formula & case & theory & remark & areal number density of film N to electrode Pt contacts [per nm²] & smallest interatomic separation between film-side N and electrode-side Pt [Å] & mean contact distance d(N_film–Pt_electrode) [Å] & areal number density of film Al to electrode Pt contacts [per nm²] & smallest interatomic separation between film-side Al and electrode-side Pt [Å] & mean contact distance d(Al_film–Pt_electrode) [Å] \\
\hline
short-circuited metal-insulator-metal stack (metal: Pt(111), insulator: wurtzite AlN(0001)) & 8 cation planes thick, fcc Pt strained to fit the film, abrupt single-domain model, with 1/3 N added for each outermost cation at its top interface, polarized away from the top interface, at the interface that the polarization points away from & r²SCAN+rVV10 & not checked against measurements; an electrode reconstructed & 20.0 & 2.00 & 2.09 & 4.0 & 2.85 & 2.85 \\